the reaction Rh(CH3)(CO)2* + H* → Rh(CO)2* + CH4* on Rh(211); optB88-vdW//rev-vdW-DF2 (remark: this method puts whole depositions too far uphill); reaction energy at infinite separation of the adsorbed species -0.06 eV
clean Cu2O(111), ordered monolayer of the phosphonic acid C4H11O3P (R-PO(OH)2 → RPO3H* + H*, R = butyl, H* on a surface anion); BEEF-vdW on rev-vdW-DF2 geometries (remark: not checked against measurements; a non-stoichiometric surface may be more stable; a small difference, which magnifies errors; at one density or more, not every molecule is bonded to the surface; at one density or more, protons moved, so the layer isn't quite the equation's product; at one density or more, includes a rearrangement of the surface); incremental reaction energy per added molecule (3.23 → 4.84 nm⁻², negative if exothermic) -1.0 eV
SiBr3CH3 on Si-terminated C54-TiSi2(111); rev-vdW-DF2; ΔE_ZPE,ads 0.02 eV; net charge of the adsorbed species by Bader analysis -0.03 e; work-function difference between the surface with and without the adsorbate, one adsorbate per 1.36 nm² -0.56 eV; highest harmonic wavenumber of the adsorbate 3041 1/cm
C segregant at the Ti-terminated Ir(111)/TiN(111) coincidence interface, most stable interstitial site, one solute atom per 1.02 nm², matched at 16:13 surface cells, rotated by 13.9°, TiN strained by 0.8% and 0.8%; r2SCAN (remark: not checked against measurements; an idealized interface, with no sites tried inside the TiN); energy change on moving the solute from an interstitial site in bulk Ir to the segregation site -2.23 eV
amorphous TiO2 with 4.1 OH/nm², reaction SiMe3(NMe2) → SiMe3* + NMe2* (SiMe3(NMe2) = (dimethylamino)trimethylsilane), 1.46 nm² cell; ωB97M-V//r2SCAN+rVV10 (remark: r2SCAN+rVV10 missed its lab check on barriers; one patch of a glass that a learned potential made); activation barrier from the adsorbed state 1.00 eV; transition-state energy relative to the separated reactants -0.28 eV
HNMe2 adsorbed on bare hexagonal La2O3(0001), coverage 0.83 per nm², intact; HSE06-D3//r2SCAN+rVV10; E_ad (negative values indicate attraction to the surface) -0.97 eV
Xe + La system (two neutral atoms in free space), lowest electronic state found, relative to the separate atoms; scalar-relativistic r2SCAN (remark: not checked against measurements); interaction energy at a separation of 0.35 Å 10744.0 eV; interaction energy at a separation of 0.4 Å 7417.2 eV; interaction energy at a separation of 0.45 Å 5297.5 eV; interaction energy at a separation of 0.5 Å 3818.2 eV; interaction energy at a separation of 0.6 Å 2089.1 eV; interaction energy at a separation of 0.7 Å 1272.3 eV
BPSG (Si28B6P4O75 model, Si:B:P = 14:3:2), reaction B-O + H2 → B-H + H-O of one molecule with one B-O bond, at one 1.35 Å bond picked as typical, with the attacked B bonded to 3 O, and the leaving O to 1 B and 1 Si at an angle of 149° to the bond; transition-state theory on r2SCAN+rVV10 (remark: not checked against measurements; the glass is a bond-switching model; may be several orders of magnitude too high; the attacked bond doesn't fully break; no tunnelling or back reaction); intrinsic rate constant at 25 °C with the molecule in place at the bond (log10 of the value in s⁻¹) -26.9; reaction rate per bond at 25 °C in equilibrium with a gas reservoir at 1 bar (log10 of the value in s⁻¹) -30.8